DFT results

formula  space group  case  functional  calculated band gap [eV]
cubic AuMgY2  Fm-3m  in the Y2AuZn lattice  SCAN+rVV10  0.00
monoclinic CoPt5  C2/m  under 16 GPa pressure  PBEsol  0.00